First-principles data

According to DFT-PBEsol, the Te_Se defect (next to 4 Rh) in AgRh5Se8 (#216) (3.12% Te-doped) has a density of states within about 0.4 eV of the Fermi level of 0.523 states/eV per atom. At the hybrid DFT (HSE06) level, the Zr_Pd defect in kotulskite (PdTe) (substituted fraction x = 1/16) shows a substitution energy of -0.87 eV.